Computed values

Formula & Symmetry & Case & Functional & Result \\
\hline
PtZr2S3Se3 & No. 156 & - & vdW-DF3-opt2 & formation enthalpy -1.18 eV/atom \\
intermetallic MnAl & No. 221 & -0.8% biaxial strain in the (110) plane & r²SCAN & calculated E_gap 0.00 eV \\
columbite-type SnO2 & - & +2.4% biaxial strain in the (001) plane & rigid-ion Morse (force field) & elastic strain energy 15.29 meV atom⁻¹; average in-plane stress (tensile positive) 8.242 GPa \\
calcium sulfide (CaS3) & No. 41 & - & HSE06 & volume per atom 22.6 Å³/atom \\